[HSEsol] tetragonal Ag₂ReTcO₈ (space group I-4, no. 82) (remark: doubtful: it includes the strain energy of another functional's geometry): AgTcO₄–AgReO₄ mixing energy (I41/a endmembers as reference) = -0.048 meV/atom